Calculated properties

r2SCAN run on HfCoPtIn (space group R3m), neutral In vacancy, 32-atom cell finished: electronic density of states near the Fermi level (within about 0.4 eV) = 0.438 states/eV per atom, near-EF spin polarization = -0.40 %, cell spin magnetic moment = 0.784 Bohr magnetons, highest spin moment of any atom = 1.688 Bohr magnetons
OFR2 run on rhombohedral Al3CuRh4 (space group R-3m), neutral vacant copper site (Va_Cu), 32 atoms per supercell finished: electronic density of states near the Fermi level (within about 0.4 eV) = 0.402 states/eV per atom
r2SCAN+SOC run on Au6CuAgSn6 (space group R3) finished: electronic density of states near the Fermi level (within about 0.4 eV) = 0.336 states/eV per atom, mixing enthalpy with respect to R-3 Au3AgSn3 and R-3 Au3CuSn3 = 1.043 meV atom⁻¹
r2SCAN+D3(BJ)-ATM run on Y6AsN2S2 (space group C2/m) finished: electronic density of states near the Fermi level (within about 0.4 eV) = 0.365 states/eV per atom
r2SCAN run on hexagonal ScZn2 (space group P6_3/mmc), cadmium incorporated on the zinc sublattice (Cd_Zn) (6-fold site), site fraction 1/24 finished: electronic density of states near the Fermi level (within about 0.4 eV) = 0.753 states/eV per atom
PBEsol run on orthorhombic CdO6PtRh2 (space group Cmmm), neutral vacant rhodium site (Va_Rh), 30 atoms per supercell finished: electronic density of states near the Fermi level (within about 0.4 eV) = 0.688 states/eV per atom
rev-vdW-DF2 run on hexagonal GaTe (space group P63/mmc), Pd substituting for Ga, 1 in 16 finished: electronic density of states near the Fermi level (within about 0.4 eV) = 0.169 states/eV per atom
HISS run on trigonal CCrGaTa (space group P-3m1), silicon incorporated on the carbon sublattice (Si_C) (next to 6 Cr), site fraction 1/8 (remark: doubtful: the cells may be in different spin or electronic states, so their differences needn't come from the stated change) finished: electronic density of states near the Fermi level (within about 0.4 eV) = 0.228 states/eV per atom